[MACE-MPA-0 (machine-learned potential)] barium hafnium ruthenium oxide Ba4HfRu3O12 in #166: V/N = 15 Å^3/atom
[HSE] Al6PAs5 in #21, Sn_As (site 1 of 3), site fraction 1/10 (remark: doubtful): theoretical largest spacing between adjacent energy levels near the Fermi level = 0.775 eV, total magnetization of the cell = 0.999 μ_B
[GGA-PBEsol] NiTeO in #129, Pd_Ni, site fraction 1/8: lattice parameter a = 3.706 Å, c = 7.655 Å, lattice volume change on a per-atom basis = -0.048 %
[HSE] LaTiGe in P4/nmm, (100) surface, 4.1 Å film: N(E) within ~0.2 eV of EF = 0.429 states/eV per atom, spin polarization P close to the Fermi level = -22.36 %, highest spin moment of any atom = 1.057 μ_B